Computed values

At the VASP (PBEsol with hybrid band edges) level, zinc-doped GaAs with a dopant concentration of 10^18.1 cm⁻³, annealed at 500 °C after growth at 750 °C, an anion share of 0 and a hydrogen partial pressure of 10^−2 bar (remark: in holes, at the solubility limit) shows a log10 of the doping limit in cm⁻³ of 19.05. At the DFT code (PBEsol) level, Si: the Si(001) surface with 3 Ge and 2 H added, and 1 Si removed, structure e8eda5 shows an energy relative to the initial configuration of 1.02 eV.